HSE predicts that an As vacancy near the interface of Al2O3 on Ga-terminated GaAs(001) (1.7 Å into the GaAs from interface 1, the upper cation-terminated (001) face of GaAs against Al2O3, at a site bonded to 4 Ga) (remark: one site in one model; the defect moves or rebonds away from this site; includes a wider rearrangement of the stack; a lower state of another sort isn't counted; not converged with the cell's size; this method missed its lab check) has a transition level above valence band of GaAs (+1/-1) of 0.91 eV, a transition level below conduction band of GaAs (+1/-1) of 0.34 eV, a transition level above valence band of amorphous Al2O3 (+1/-1) of 3.67 eV and a transition level below conduction band of amorphous Al2O3 (+1/-1) of 1.77 eV. HSE predicts that P vacancy near the pseudomorphic In0.5Ga0.5P/GaAs(001) interface (distance into In0.5Ga0.5P from interface 1: 0.7 Å, first coordination shell of 3 Ga and 1 In) (remark: one site in one model; one charge is only metastable; this method missed its lab check) has a transition level above valence band of GaAs (+3/+2) of -0.11 eV, a transition level below conduction band of GaAs (+3/+2) of 1.36 eV, a transition level above valence band of In0.5Ga0.5P (+3/+2) of 0.24 eV, a transition level below conduction band of In0.5Ga0.5P (+3/+2) of 1.51 eV, a transition level above valence band of GaAs (+3/+1) of -0.30 eV and a transition level below conduction band of GaAs (+3/+1) of 1.54 eV.